Simulation summary

* Th<sub>2</sub>Tl (#140): r2SCAN N(E<sub>F</sub>) with SOC 0.80 per eV per atom
* Ba2Pd4AlSn (P-3m1): r2SCAN N(E<sub>F</sub>) with SOC 0.54 per eV per atom
* K<sub>2</sub>CdNpO<sub>6</sub> (#225): r2SCAN N(E<sub>F</sub>) with SOC 0.54 per eV per atom
* LaNi<sub>4</sub>Au (#187): r2SCAN N(E<sub>F</sub>) with SOC 0.76 per eV per atom
* Ca<sub>8</sub>Pt<sub>2</sub>Sb (#12): r2SCAN N(E<sub>F</sub>) with SOC 0.49 per eV per atom
* Hf2WCr3 (R-3m): r2SCAN N(E<sub>F</sub>) with SOC 0.45 per eV per atom, atomization energy per atom with SOC 4.98 eV atom⁻¹
* antiperovskite Nd3PbN (Pm-3m): r2SCAN+rVV10 N(E<sub>F</sub>) with SOC 0.56 per eV per atom
* HfCoGa<sub>5</sub> (#123): r2SCAN N(E<sub>F</sub>) with SOC 0.33 per eV per atom